Simulation summary

1. In3Se2 in R-3m: r²SCAN+rVV10 magnetic moment per atom 0.00 Bohr magnetons per atom
2. Y2HfN3 in P-3m1: r2SCAN average volume per atom 13.4 Å3/atom
3. NaSr23MnW7N32 in Cm, (010) slab, treated as non-magnetic: r2SCAN (remark: perhaps lowered by a distortion) specific surface energy 1.16 J/m^2
4. Zr4TaN5 in I4/mmm: r2SCAN modulus of rigidity 153 GPa, elastic modulus (E) 388 GPa
5. Sb4OS3Br4 in P1, (10-1) slab: r2SCAN specific surface energy 0.08 J/m^2
6. spinel MnV2O4: SCAN (remark: the magnetic order is undecided) magnetic moment per atom 0.43 Bohr magnetons per atom; vs measured: saturation moment per atom = 0.3 μB (spinel, 4.2 K)
7. BaCuGa in P63/mmc: r2SCAN bulk modulus B0 42 GPa
8. SrCuN in P4/mmm: r²SCAN+rVV10 magnetic moment per atom 0.00 Bohr magnetons per atom
9. Ti2Fe3Si in Immm: HSE06 computed min. direct gap 1.06 eV
10. CoNi3Pt2 in C2/m: r2SCAN average volume per atom 12.5 Å3/atom
11. Ba5SrMg2Si4O16 in P3m1: r2SCAN clamped-ion permittivity ε∞ computed with the r2SCAN functional 3.25
12. Mo8Si15As in P4mm: r2SCAN ρ 6.48 g/cm³, signed distance to the hull of all other phases (positive above) 34 meV per atom, E_coh 5.34 eV per atom, electronic density of states at the Fermi level N(EF) 0.15 per eV per atom
13. Sc7C2O6 in R-3m: r2SCAN average volume per atom 11.6 Å3/atom
14. TlTiSbO6 in P312, (10-12) slab: r2SCAN specific surface energy 1.03 J/m^2
15. Cs2SrF4 in I4/mmm: r²SCAN+rVV10 ρ 4.36 g/cm³, signed distance to the hull of all other phases (positive above) 27 meV per atom, E_coh 4.48 eV per atom
16. NiPt2 in R-3m: r2SCAN magnetic moment per atom 0.00 Bohr magnetons per atom